DFT results

crystal & symmetry & system & functional & remark & defect formation energy [eV] \\
\hline
Pt2B & Fddd & neutral hydrogen interstitial (H_i), 24-atom cell, B-rich & PET-OMat-S (machine-learned potential) & - & 0.6 \\
Zn7Al & C2/m & neutral missing aluminum atom (VAl), 32-atom cell, Al-rich & HSE06 hybrid DFT & doubtful: it includes the strain energy of another functional's geometry & 0.0 \\
TiAl7 & Fm-3m & neutral Ti vacancy, 32-atom cell, Ti-rich & DFT (PBEsol) & doubtful & 1.4 \\
NbCo6Al5 & Cmmm & neutral missing cobalt atom (VCo) (next to 7 Al, 6 Co and 1 Nb), 36-atom cell, from the pure elements & MACE-MPA-0 (machine-learned potential) & - & 1.2 \\
SrIrNiZn & R3m & neutral missing zinc atom (VZn), 32-atom cell, from the pure elements & DFT (PBEsol) & - & 1.5 \\
Na2NiPbO4 & P2/m & neutral lead-on-nickel antisite defect (PbNi), 32-atom cell, from the pure elements & r2SCAN meta-GGA & - & 1.8 \\
Rb2PdAgF6 & I4/mmm & neutral missing rubidium atom (VRb), 30-atom cell, from the pure elements & HSE06 hybrid DFT & doubtful: it includes the strain energy of another functional's geometry & 3.4 \\
La3Pd4 & R-3 & neutral O interstitial, 28-atom cell, Pd-rich & HSE06 hybrid DFT & doubtful: it includes the strain energy of another functional's geometry & -3.6 \\